With PBE, we obtain for Ni₆MnO₈ in R3̄m (under biaxial strain of +1% in the (0001) plane, other dimensions fixed) (remark: doubtful) a total magnetic moment per atom of 0.20 μB per atom. Calculations on VMoCl₆ in P3̄1m (+2% isotropic strain within the (101̄0) plane) with r²SCAN yield a total magnetic moment per atom of 0.62 μB per atom. With r²SCAN, we obtain for FeNiMn₄O₈ in P1 a total magnetic moment per atom of 0.71 μB per atom. With r²SCAN, we obtain for VSeS in P-6m2 a total magnetic moment per atom of 0.31 μB per atom.